According to DFT-PBEsol, Ge1 Pd7 (Fm-3m, No. 225) has a DOS within ~0.4 eV of E<sub>F</sub> of 1.116 states/eV per atom.